Computed values

Within DFT-HSE06, the •Ga≡N3 defect near the interface of SiO2 on polar-face Al0.25Ga0.75N (0.6 Å into the Al0.25Ga0.75N from interface 1, the metal face, (0001), of Al0.25Ga0.75N against SiO2, total charge 0, reaction: among the atoms of Ga• + HF, a step that breaks F-H and forms Al-F and O-H) (remark: one path at one site in one model; a more direct path may be much lower; an end point may not be fully relaxed; the start is hardly a minimum; the climb out of an intermediate well exceeds this barrier; more than one step, with one saddle converged; not checked against measurements) is found to have a forward barrier of 0.00 eV. a regular Hf-O bond near the interface of monoclinic HfO2(001) on amorphous SiO2 (0.3 Å into the monoclinic HfO2 from interface 1, total charge 0, reaction: Hf-O + H2S → Hf-SH + H-O) was studied in RPBE (remark: one path at one site in one model; not checked against measurements), where its forward barrier equals 0.55 eV, its reverse barrier equals 0.44 eV and its reaction energy (final less initial state) equals 0.11 eV. A Si dangling bond (backed by two Si and one Ge, a centre of the Pb family) near the interface of SiO2/Si0.75Ge0.25(001) interface with the Si0.75Ge0.25 strained to Si (0.9 Å into the Si0.75Ge0.25 from interface 1, total charge 0, reaction: Si-H + H2S → Si-SH + H2) was studied in r2SCAN+rVV10 (remark: one path at one site in one model; the reactants have a lower arrangement; not checked against measurements), where its forward barrier equals 1.15 eV. Within r2SCAN+rVV10, a regular Al-O bond near the interface of Al2O3 on Ge(001) (0.9 Å into the amorphous Al2O3 from interface 1, the upper (001) face of Ge against Al2O3, total charge 0, reaction: Al-O + H2O → Al-OH + H-O) (remark: one path at one site in one model; an end point may not be fully relaxed; more than one step, with one saddle converged; the path dips below its start; not checked against measurements) is found to have a forward barrier of 0.56 eV. an ordinary Si–O bond near the interface between the SiO2 film and the polar surfaces of GaN (1.4 Å into the amorphous SiO2 from interface 2, the N face, (000-1), of GaN against SiO2, total charge 0, reaction: Si-O + H2 → Si-H + H-O) was studied in r2SCAN+rVV10 (remark: one path at one site in one model; the bonds that change differ from those named; may include a change elsewhere in the stack; not checked against measurements), where its forward barrier equals 2.99 eV, its reverse barrier equals 1.25 eV and its reaction energy (final less initial state) equals 1.74 eV. Within DFT-r2SCAN, a regular Si-N bond near the interface of nitrided SiO2 on Si(001) (1.5 Å into the amorphous SiO2 from interface 1, total charge 0, reaction: Si-N + HCl → Si-Cl + H-N) (remark: one path at one site in one model; may include a change elsewhere in the stack; not checked against measurements) is found to have a forward barrier of 2.83 eV, a reverse barrier of 2.30 eV and a reaction energy (final less initial state) of 0.52 eV. Within r2SCAN+rVV10, regular Si–Si pair bond in the near-interface region of Si4O5N2 on Si(001) (1.0 Å into the Si from interface 1, total charge 0, reaction: Si-Si + H2S → Si-SH + H-Si) (remark: one path at one site in one model; not checked against measurements) is found to have a forward barrier of 1.60 eV, a reverse barrier of 0.96 eV and a reaction energy (final less initial state) of 0.64 eV. a Si dangling bond bonded to two C atoms and one N atom near the interface between nitrided SiO2 and 4H-SiC(11-20) (0.6 Å into the 4H-SiC from interface 1, total charge 0, reaction: Si-H + NH3 → Si-NH2 + H2) was studied in RPBE (remark: one path at one site in one model; the bonds that change differ from those named; not checked against measurements), where its forward barrier equals 0.81 eV, its reverse barrier equals 1.39 eV and its reaction energy (final less initial state) equals -0.58 eV. Within DFT-HSE06, an O vacancy near the interface of GeO2 on Ge(001) (2.1 Å into the amorphous GeO2 from interface 1, total charge 0, reaction: Ge-Ge + HF → Ge-F + H-Ge) (remark: one path at one site in one model; the reactants have a lower arrangement; not checked against measurements) is found to have a forward barrier of 2.17 eV and a reaction energy (final less initial state) of 0.57 eV. a Si dangling bond (Si₂Ge back-bonds) near the interface of SiO2 with Si0.5Ge0.5(001) strained to the Si lattice (0.8 Å into the Si0.5Ge0.5 from interface 2, total charge 0, reaction: Si• + HCl → Si-Cl + H) was studied in DFT-r2SCAN (remark: one path at one site in one model; a route with other bond changes is lower; the released atom ends up bonded, not free; more than one step, with one saddle converged; not checked against measurements), where its forward barrier equals 0.43 eV and its reverse barrier equals 1.42 eV. a single O vacancy in the near-interface region of an amorphous SiO2/(-201)-oriented β-Ga2O3 structure (5.1 Å into the amorphous SiO2 from interface 1, total charge 0, reaction: Si-Si + H2 → Si-H + H-Si) was studied in RPBE (remark: one path at one site in one model; the reactants have a lower arrangement; not checked against measurements), where its forward barrier equals 1.61 eV and its reaction energy (final less initial state) equals -0.75 eV. Within r2SCAN+rVV10, a Ge dangling bond with two Ge and one Si back-bond near the SiO2/Si0.25Ge0.75(001) interface, the Si0.25Ge0.75 relaxed (0.5 Å into the Si0.25Ge0.75 from interface 2, total charge 0, reaction: Ge• + H2O → Ge-OH + H) (remark: one path at one site in one model; the released atom ends up bonded, not free; an end point may not be fully relaxed; more than one step, with one saddle converged; not checked against measurements) is found to have a forward barrier of 1.81 eV.